Simulation summary

With HISS, we obtain for the (010) CaP4 surface (P2_1/c) (10.3 Å slab) a CBM depth below vacuum of 3.43 eV. Calculations on the (11-20) YAgS2 surface (P3m1) (8.0 Å slab) with HISS yield a CBM depth below vacuum of 2.33 eV.